First-principles data

AgCuS<sub>2</sub> (space group P2<sub>1</sub>/c) (-2.4% isotropic strain within the (001) plane) was studied in PBE, where its volume equals 19.4 Å³/atom.
Within PBEsol, Fe<sub>5</sub>Pt<sub>3</sub>Ni<sub>4</sub> (space group Pm) (-1.2% isotropic strain within the (001) plane) is found to have a lattice constant a of 5.086 Å, a lattice constant b of 3.586 Å, a lattice constant c of 8.214 Å, a density of 12.77 g/cm³, a mean distance to the nearest neighbour of 2.519 Å and a shortest distance from Fe to its first shell of neighbours of 2.495 Å.
Within PBE, ordered Si<sub>0.125</sub>Ge<sub>0.875</sub> (space group Pmm2) (-1% isotropic strain within the (100) plane) is found to have a volume of 23.1 Å³/atom.
Within PBEsol, a sheet of PbSnGeS4 is found to have a mean distance to the nearest neighbour of 2.588 Å, a height between the outermost atoms of 10.13 Å, a lattice constant a of 3.778 Å and a mean distance from the S site to its first shell of neighbours of 2.643 Å.